DFT results

With PBEsol, we obtain for C54 TiSi₂ with Mn substituted on Ti sites at the (131) twin boundary (boundary solute density of one atom per 0.73 nm², a, b and c assigned from shortest to longest axis) (remark: not checked against measurements) a segregation energy from a substitutional site in bulk TiSi2 (negative if bound) (most stable site) of -0.33 eV. With RPBE, we obtain for substitutional B on a Si site at the C54 TiSi₂(001)/N-terminated wurtzite AlN(000-1) coincidence interface (1 solute atom/0.79 nm², supercell matching 4:9 surface cells, rotation θ = 0.1°, ε(AlN) = 2.5%, 1.9%, with a < b < c) (remark: not checked against measurements; an idealized interface, with no sites tried inside the AlN; a lower, rearranged form isn't counted; the solute relaxes over 1 Å off that site) a segregation energy from a substitutional site in bulk TiSi2 (negative if bound) (most stable site) of -1.05 eV. Calculations on W in place of Si at the coincidence-lattice heterointerface of C54 TiSi₂(001) and a graphene bilayer (0.59 nm² per solute atom, 1:4 surface-cell supercell match, 0.1° in-plane twist, strain of -2.8% and -3.4% applied to graphene, a < b < c) with rev-vdW-DF2 (remark: not checked against measurements; an idealized interface, with no sites tried inside the graphene) yield a segregation energy from a substitutional site in bulk TiSi2 (negative if bound) (most stable site) of -1.55 eV. Calculations on substitutional Ta on a Ti site at the C54 TiSi₂(001)/Si-terminated 3C-SiC(111) coincidence interface (solute on the Ti sublattice 0.8 Å from the interface plane, one solute atom per 0.59 nm² of interface, 3:7 surface-cell coincidence, in-plane rotation of 10.7°, in-plane strains of 1.6% and 1% in SiC, a the shortest and c the longest lattice vector) with r2SCAN (remark: not checked against measurements; an idealized interface, with no sites tried inside the SiC) yield a segregation energy from a substitutional site in bulk TiSi2 (negative if bound) of 0.54 eV.